Task: estimate the r2SCAN+rVV10 result for tetragonal strontium bismuth oxide Sr10Bi4O3 (I4/mmm, tetragonal).
Answer: formation energy -1.7 eV per atom